Simulation summary

MACE-MPA-0 (machine-learned potential) gives cubic AlAs (uniaxial [111] strain of -0.75%) a lowest optical phonon frequency at Γ (imaginary shown as negative) of 331.0 1/cm. PBEsol+D3(BJ) gives alpha-cristobalite-like CO2 a lowest optical phonon frequency at Γ (imaginary shown as negative) of 162.0 1/cm.